Calculated properties

1. cubic SrCaAuBi intermetallic (F-43m, #216), (331) slab, terminated by a half layer of Au over Sr, from the bulk band edges: r²SCAN+rVV10 E_vac − E_CBM 2.6 eV